Simulation summary

## ZrTaSe4 (C2/m)
r2SCAN+rVV10 results
layer thickness between outermost nuclei: 3.24 Å
layer strain when freed: 0.0 %
layer spacing in the crystal: 6.24 Å
shortest contact between layers: 3.63 Å

## HfTiS4 (P2/m, No. 10)
r2SCAN+rVV10 results
layer thickness between outermost nuclei: 2.88 Å
layer strain when freed: 0.0 %
layer spacing in the crystal: 5.80 Å
shortest contact between layers: 3.55 Å

## AgAuCl4 (C2/c)
r2SCAN+rVV10 results
layer thickness between outermost nuclei: 3.02 Å
layer spacing in the crystal: 5.48 Å
shortest contact between layers: 3.41 Å

## C3H6CdO6 (C2/c, No. 15)
r2SCAN+rVV10 results
layer thickness between outermost nuclei: 6.67 Å
layer strain when freed: -5.2 %
layer spacing in the crystal: 5.76 Å
shortest contact between layers: 1.74 Å

## SiTe (Cmc21)
r2SCAN+rVV10 results
layer thickness between outermost nuclei: 4.43 Å
layer spacing in the crystal: 7.35 Å
shortest contact between layers: 4.05 Å

## ThP2O6F2 (P-3m1, No. 164)
r2SCAN+rVV10 results
layer thickness between outermost nuclei: 6.48 Å
layer strain when freed: -0.9 %
layer spacing in the crystal: 5.13 Å
shortest contact between layers: 3.03 Å

## AsTeS2 (P1)
r2SCAN+rVV10 results
layer thickness between outermost nuclei: 2.76 Å
layer spacing in the crystal: 5.85 Å
shortest contact between layers: 3.38 Å

## TlCaSCl (R3m)
r2SCAN+rVV10 results
layer thickness between outermost nuclei: 4.80 Å
layer strain when freed: -0.3 %
layer spacing in the crystal: 7.77 Å
shortest contact between layers: 3.69 Å

## ScPSe2S2 (P-1, No. 2)
r2SCAN+rVV10 results
layer thickness between outermost nuclei: 5.11 Å
layer spacing in the crystal: 6.90 Å
shortest contact between layers: 3.63 Å

## MnAsS4 (C2/m, No. 12)
r2SCAN+rVV10 results
layer thickness between outermost nuclei: 2.73 Å
layer strain when freed: -0.2 %
layer spacing in the crystal: 5.73 Å
shortest contact between layers: 3.60 Å

## titanium(II) telluride (P4/nmm, No. 129)
r2SCAN+rVV10 results
layer thickness between outermost nuclei: 4.11 Å
layer strain when freed: -0.2 %
layer spacing in the crystal: 7.09 Å
shortest contact between layers: 3.95 Å

## Y4P3 (R-3m)
r2SCAN+rVV10 results
layer thickness between outermost nuclei: 9.48 Å
layer strain when freed: -0.2 %
layer spacing in the crystal: 12.68 Å
shortest contact between layers: 3.91 Å

## Ga2CrS4 (P-1, No. 2)
r2SCAN+rVV10 results
layer thickness between outermost nuclei: 9.04 Å
layer strain when freed: 0.0 %
layer spacing in the crystal: 12.19 Å
shortest contact between layers: 3.79 Å

## WMoTe4 (Cm, No. 8)
r2SCAN+rVV10 results
layer thickness between outermost nuclei: 4.12 Å
layer spacing in the crystal: 7.18 Å
shortest contact between layers: 4.05 Å

## Ta4Pt3S16 (C2/m)
r2SCAN+rVV10 results
layer thickness between outermost nuclei: 3.62 Å
layer spacing in the crystal: 5.88 Å
shortest contact between layers: 3.35 Å

## NaInGeS3 (P21/m)
r2SCAN+rVV10 results
layer thickness between outermost nuclei: 9.45 Å
layer spacing in the crystal: 10.63 Å
shortest contact between layers: 2.96 Å